Computed values

Ti5C4O in R-3m, #166 by LDA -> computed band gap 0.00 eV